Calculated properties

formula & space group & system & theory & result \\
\hline
In2Hf2O7 & #12 & fixed Sc2Hf2O7 cell & HSE06 & calculated band gap 4.5 eV \\
GaAlP2 & P-4m2 & -1.6% biaxial strain in the (110) plane & r2SCAN & energy relative to the unstrained structure 5.124 meV per atom; mean in-plane stress σ∥ (positive = tensile) -2.476 GPa \\